{"compound": "H_i in a-In-Ga-Zn-O (In:Ga:Zn = 1:3:2)", "system": "charge -1, H coordinated by Ga at 1.83 Å and In at 2.10 Å, nearest-neighbour O of H at 2.35 Å", "method": "r2SCAN", "remark": "a learned potential made the glass; this method's wavenumbers just missed their lab check", "largest harmonic wavenumber of the hydrogen vibrations [cm-1]": 1191, "Bader charge of H [e]": -0.52}
{"compound": "interstitial H in amorphous In-Zn oxide (In:Zn = 2:1)", "system": "charge -1, with H bonded to Zn at 1.64 Å, Zn at 1.75 Å, and 2.58 Å from the nearest O", "method": "r2SCAN", "remark": "a learned potential made the glass; this method's wavenumbers just missed their lab check", "largest harmonic wavenumber of the hydrogen vibrations [cm-1]": 1555, "Bader charge of H [e]": -0.42}
{"compound": "V_O+H complex in a-GaZnO with Ga:Zn = 2:1", "system": "q = +1, H–Ga = 1.66 and 1.83 Å, nearest O at 2.77 Å from H", "method": "r2SCAN", "remark": "a learned potential made the glass; this method's wavenumbers just missed their lab check", "largest harmonic wavenumber of the hydrogen vibrations [cm-1]": 1570, "Bader charge of H [e]": -0.45}
{"compound": "substitutional hydrogen on an oxygen site (H_O) in amorphous Ga₂O₃", "system": "charge: +1, H–Ga bond: 1.58 Å, nearest O to H: 2.55 Å", "method": "r2SCAN", "remark": "a learned potential made the glass; this method's wavenumbers just missed their lab check", "largest harmonic wavenumber of the hydrogen vibrations [cm-1]": 1804, "Bader charge of H [e]": -0.44}
{"compound": "V_O–H complex with a single H in a-InGaZnO₄ (quenched at 3 K/ps)", "system": "charge -1, with H bonded to Zn at 1.75 Å, In at 1.77 Å, Zn at 1.91 Å, and 2.44 Å from the nearest O", "method": "r2SCAN", "remark": "a learned potential made the glass; this method's wavenumbers just missed their lab check", "largest harmonic wavenumber of the hydrogen vibrations [cm-1]": 1715, "Bader charge of H [e]": -0.44}
{"compound": "V_O+H complex in a-InGaO with In:Ga = 2:1", "system": "charge +1, H coordinated by Ga at 1.66 Å and In at 2.03 Å, nearest-neighbour O of H at 2.50 Å", "method": "r2SCAN", "remark": "a learned potential made the glass; this method's wavenumbers just missed their lab check", "largest harmonic wavenumber of the hydrogen vibrations [cm-1]": 1528, "Bader charge of H [e]": -0.48}
{"compound": "H_i in a-In-Ga-Zn-O (In:Ga:Zn = 2:2:1)", "system": "charge -1, H coordinated by Ga at 1.63 Å and In at 1.91 Å, nearest-neighbour O of H at 2.32 Å", "method": "r2SCAN", "remark": "a learned potential made the glass; this method's wavenumbers just missed their lab check", "largest harmonic wavenumber of the hydrogen vibrations [cm-1]": 1841, "Bader charge of H [e]": -0.46}
{"compound": "H_i in a-In-Ga-Zn-O (In:Ga:Zn = 1:2:1)", "system": "charge -1, H coordinated by Ga at 1.58 Å and Zn at 2.05 Å, nearest-neighbour O of H at 2.40 Å", "method": "r2SCAN", "remark": "a learned potential made the glass; this method's wavenumbers just missed their lab check", "largest harmonic wavenumber of the hydrogen vibrations [cm-1]": 1807, "Bader charge of H [e]": -0.44}
{"compound": "interstitial H in amorphous In-Ga-Sn-Zn oxide (In:Ga:Sn:Zn = 2:1:1:2)", "system": "defect charge state -1, H forming bonds of 1.58 Å with Zn and of 1.93 and 2.37 Å with In, minimum H–O separation 2.38 Å", "method": "r2SCAN", "remark": "a learned potential made the glass; this method's wavenumbers just missed their lab check", "largest harmonic wavenumber of the hydrogen vibrations [cm-1]": 1915, "Bader charge of H [e]": -0.47}
{"compound": "interstitial H in amorphous In-Ga-Zn oxide (In:Ga:Zn = 1:3:6)", "system": "charge -1, with H bonded to Zn at 1.63 Å, Zn at 1.72 Å, and 2.50 Å from the nearest O", "method": "r2SCAN", "remark": "a learned potential made the glass; this method's wavenumbers just missed their lab check", "largest harmonic wavenumber of the hydrogen vibrations [cm-1]": 1616, "Bader charge of H [e]": -0.43}
{"compound": "V_O+H complex in a-InSiO with In:Si = 5:1", "system": "charge: +1, H–In bond: 1.69 Å, nearest O to H: 2.48 Å", "method": "r2SCAN", "remark": "a learned potential made the glass; this method's wavenumbers just missed their lab check", "largest harmonic wavenumber of the hydrogen vibrations [cm-1]": 1932, "Bader charge of H [e]": -0.31}
{"compound": "H_i in a-In-Ga-Zn-O (In:Ga:Zn = 2:1:1)", "system": "charge -1, H coordinated by In at 1.84 Å and Ga at 1.89 Å, nearest-neighbour O of H at 2.35 Å", "method": "r2SCAN", "remark": "a learned potential made the glass; this method's wavenumbers just missed their lab check", "largest harmonic wavenumber of the hydrogen vibrations [cm-1]": 1466, "Bader charge of H [e]": -0.45}
{"compound": "interstitial H in amorphous Ga-Zn oxide (Ga:Zn = 1:1)", "system": "charge -1, with H bonded to Ga at 1.60 Å, Zn at 1.75 Å, and 2.67 Å from the nearest O", "method": "r2SCAN", "remark": "a learned potential made the glass; this method's wavenumbers just missed their lab check", "largest harmonic wavenumber of the hydrogen vibrations [cm-1]": 1913, "Bader charge of H [e]": -0.46}
{"compound": "H_i in a-In-Ga-Zn-O (In:Ga:Zn = 2:1:2)", "system": "charge -1, H coordinated by In at 1.80 Å and Zn at 1.80 Å, nearest-neighbour O of H at 2.48 Å", "method": "r2SCAN", "remark": "a learned potential made the glass; this method's wavenumbers just missed their lab check", "largest harmonic wavenumber of the hydrogen vibrations [cm-1]": 1533, "Bader charge of H [e]": -0.38}
{"compound": "one H atom captured in an O vacancy in a-InGaZnO_x (In:Ga:Zn = 3:2:1)", "system": "charge +1, H coordinated by In at 1.77 Å and Zn at 1.93 Å, nearest-neighbour O of H at 2.43 Å", "method": "r2SCAN", "remark": "a learned potential made the glass; this method's wavenumbers just missed their lab check", "largest harmonic wavenumber of the hydrogen vibrations [cm-1]": 1668, "Bader charge of H [e]": -0.37}
{"compound": "one H atom captured in an O vacancy in a-InGaZnO_x (In:Ga:Zn = 5:1:6)", "system": "charge +1, H coordinated by Zn at 1.74 Å and In at 2.00 Å, nearest-neighbour O of H at 2.73 Å", "method": "r2SCAN", "remark": "a learned potential made the glass; this method's wavenumbers just missed their lab check", "largest harmonic wavenumber of the hydrogen vibrations [cm-1]": 1173, "Bader charge of H [e]": -0.47}
{"compound": "one H atom captured in an O vacancy in a-InGaZnO_x (In:Ga:Zn = 3:1:1)", "system": "charge q = +1, H threefold coordinated to In at 1.91, 1.98 and 2.38 Å, with its closest O 2.73 Å away", "method": "r2SCAN", "remark": "a learned potential made the glass; this method's wavenumbers just missed their lab check", "largest harmonic wavenumber of the hydrogen vibrations [cm-1]": 1426, "Bader charge of H [e]": -0.49}
{"compound": "H_i in a-In-Ga-Zn-O (In:Ga:Zn = 2:3:1)", "system": "charge: -1, H–In bond: 1.77 Å, nearest O to H: 2.57 Å", "method": "r2SCAN", "remark": "a learned potential made the glass; this method's wavenumbers just missed their lab check", "largest harmonic wavenumber of the hydrogen vibrations [cm-1]": 1608, "Bader charge of H [e]": -0.42}
{"compound": "interstitial H in amorphous In-Ga-Zn oxide (In:Ga:Zn = 3:1:2)", "system": "charge -1, with H bonded to Zn at 1.78 Å, In at 1.81 Å, and 2.22 Å from the nearest O", "method": "r2SCAN", "remark": "a learned potential made the glass; this method's wavenumbers just missed their lab check", "largest harmonic wavenumber of the hydrogen vibrations [cm-1]": 1628, "Bader charge of H [e]": -0.44}
{"compound": "one H atom captured in an O vacancy in a-InGaZnO_x (In:Ga:Zn = 4:1:1)", "system": "charge +1, with H bonded to Ga at 1.79 Å, Zn at 2.21 Å, In at 2.28 Å, and 2.48 Å from the nearest O", "method": "r2SCAN", "remark": "a learned potential made the glass; this method's wavenumbers just missed their lab check", "largest harmonic wavenumber of the hydrogen vibrations [cm-1]": 1180, "Bader charge of H [e]": -0.53}
{"compound": "an O vacancy holding one H in amorphous In-Zn oxide (In:Zn = 1:2)", "system": "charge +1, with H bonded to Zn at 1.81 Å, Zn at 1.83 Å, Zn at 1.86 Å, and 2.71 Å from the nearest O", "method": "r2SCAN", "remark": "a learned potential made the glass; this method's wavenumbers just missed their lab check", "largest harmonic wavenumber of the hydrogen vibrations [cm-1]": 1043, "Bader charge of H [e]": -0.46}
{"compound": "a-In-Zn-O (In:Zn = 1:1) containing an H_i defect", "system": "charge -1, with H bonded to Zn at 1.78 Å, In at 1.93 Å, Zn at 2.01 Å, and 2.31 Å from the nearest O", "method": "r2SCAN", "remark": "a learned potential made the glass; this method's wavenumbers just missed their lab check", "largest harmonic wavenumber of the hydrogen vibrations [cm-1]": 1523, "Bader charge of H [e]": -0.47}
{"compound": "an O vacancy holding one H in amorphous In-Zn oxide (In:Zn = 1:5)", "system": "charge -1, with H bonded to Zn at 1.69 Å, Zn at 1.86 Å, Zn at 2.01 Å, and 2.72 Å from the nearest O", "method": "r2SCAN", "remark": "a learned potential made the glass; this method's wavenumbers just missed their lab check", "largest harmonic wavenumber of the hydrogen vibrations [cm-1]": 1288, "Bader charge of H [e]": -0.46}
{"compound": "interstitial H in amorphous In-Sn-Zn oxide (In:Sn:Zn = 3:1:2)", "system": "charge -1, with H bonded to Sn at 1.74 Å, In at 2.10 Å, and 2.42 Å from the nearest O", "method": "r2SCAN", "remark": "a learned potential made the glass; this method's wavenumbers just missed their lab check", "largest harmonic wavenumber of the hydrogen vibrations [cm-1]": 1874, "Bader charge of H [e]": -0.43}
{"compound": "interstitial H in amorphous In-Sn oxide (In:Sn = 9:1)", "system": "charge -1, with H bonded to In at 1.89 Å, In at 2.17 Å, and 2.50 Å from the nearest O", "method": "r2SCAN", "remark": "a learned potential made the glass; this method's wavenumbers just missed their lab check", "largest harmonic wavenumber of the hydrogen vibrations [cm-1]": 1300, "Bader charge of H [e]": -0.47}
{"compound": "V_O+H complex in a-GaZnO with Ga:Zn = 5:1", "system": "charge: +1, H–Ga bond: 1.56 Å, nearest O to H: 2.36 Å", "method": "r2SCAN", "remark": "a learned potential made the glass; this method's wavenumbers just missed their lab check", "largest harmonic wavenumber of the hydrogen vibrations [cm-1]": 1879, "Bader charge of H [e]": -0.41}
{"compound": "V_O+H complex in a-InGaO with In:Ga = 3:1", "system": "charge -1, H coordinated by Ga at 1.56 Å and In at 2.30 Å, nearest-neighbour O of H at 2.67 Å", "method": "r2SCAN", "remark": "a learned potential made the glass; this method's wavenumbers just missed their lab check", "largest harmonic wavenumber of the hydrogen vibrations [cm-1]": 1876, "Bader charge of H [e]": -0.43}
{"compound": "interstitial H in amorphous In-Ga-Zn oxide (In:Ga:Zn = 1:1:2)", "system": "charge -1, with H bonded to Ga at 1.72 Å, Zn at 2.18 Å, In at 2.18 Å, and 2.41 Å from the nearest O", "method": "r2SCAN", "remark": "a learned potential made the glass; this method's wavenumbers just missed their lab check", "largest harmonic wavenumber of the hydrogen vibrations [cm-1]": 1376, "Bader charge of H [e]": -0.49}
{"compound": "a-In-Ga-O (In:Ga = 1:5) containing an H_i defect", "system": "charge: -1, H–Ga bond: 1.54 Å, nearest O to H: 2.47 Å", "method": "r2SCAN", "remark": "a learned potential made the glass; this method's wavenumbers just missed their lab check", "largest harmonic wavenumber of the hydrogen vibrations [cm-1]": 2005, "Bader charge of H [e]": -0.38}
{"compound": "H_i in a-In-Ga-Zn-O (In:Ga:Zn = 5:1:3)", "system": "q = -1, H–In = 1.88 and 2.06 Å, nearest O at 2.44 Å from H", "method": "r2SCAN", "remark": "a learned potential made the glass; this method's wavenumbers just missed their lab check", "largest harmonic wavenumber of the hydrogen vibrations [cm-1]": 1363, "Bader charge of H [e]": -0.46}
{"compound": "a-In-W-O (In:W = 14:1) containing an H_i defect", "system": "q = -1, H–In = 1.96 and 1.99 Å, nearest O at 2.60 Å from H", "method": "r2SCAN", "remark": "a learned potential made the glass; this method's wavenumbers just missed their lab check", "largest harmonic wavenumber of the hydrogen vibrations [cm-1]": 1335, "Bader charge of H [e]": -0.48}
{"compound": "an O vacancy holding one H in amorphous In-Ga oxide (In:Ga = 1:2)", "system": "charge +1, with H bonded to Ga at 1.55 Å, and 2.74 Å from the nearest O", "method": "r2SCAN", "remark": "a learned potential made the glass; this method's wavenumbers just missed their lab check", "largest harmonic wavenumber of the hydrogen vibrations [cm-1]": 1933, "Bader charge of H [e]": -0.38}